Q: What does r2SCAN+rVV10 with HSE06 band edges give for Cmcm Pd3Te2(110) on R-3m RbLuS2(0001) (remark: this method failed a lab check: a barrier's change between two metals on one substrate)?
A: The barrier height Φ_Bn is 2.99 eV and the barrier height Φ_Bp is 0.25 eV.

Task: estimate the r2SCAN+rVV10 result for Fd-3m germanium (110) with a Pnma antimony trisulfide (100) overlayer.
Answer: work per unit area to separate the interface into two free surfaces 0.79 J/m², shortest distance across the interface 2.27 Å and interface dipole barrier -0.33 eV

Task: estimate the r2SCAN+rVV10 result for P63mc BeO(10-10) on Pbcm TlF(100).
Answer: work per unit area to separate the interface into two free surfaces 0.31 J/m², shortest distance across the interface 3.06 Å and interface dipole barrier -0.03 eV

Task: estimate the r2SCAN+rVV10 result for K(110) on TaN(001) (rock salt structure).
Answer: contact angle θ 0 deg and film–substrate separation 2.78 Å